First-principles data

Within harmonic transition-state theory on optB88-vdW//rev-vdW-DF2, the reaction SiClI3* → SiClI2* + I* on Si-terminated HfSi(210) (axes b < c < a) (remark: the same calculation in rev-vdW-DF2 missed its lab check on barriers; it probably has a faster way to split) is found to have a log10 of the backward rate constant in site⁻¹ s⁻¹ at 300 °C and unit coverages of 6.8 and a log10 of the reaction probability per incident gas molecule at 300 °C of 0.0. Within harmonic transition-state theory on RPBE//rev-vdW-DF2, the reaction Al(CH3CH(CH2)CH3)2(hfac)* → Al(CH3CH(CH2)CH3)2* + hfac* on Al/Cu-terminated θ-CuAl2(101) (hfac: hexafluoroacetylacetonate) (remark: the surface itself rearranges; DFT didn't follow the whole path) is found to have a log10 of the backward rate constant in site⁻¹ s⁻¹ at 300 °C and unit coverages of 12.8 and a log10 of the reaction probability per incident gas molecule at 300 °C of -15.1.